First-principles data

Task: estimate the HISS result for an O vacancy with added 2 F near the interface of amorphous Al2O3 on monolayer WSe2 (1.7 Å into the amorphous Al2O3 from interface 1) (remark: one site in one model; shallow levels aren't counted).
Answer: charge state stable throughout the bandgap of single-layer WSe₂ 0.00 e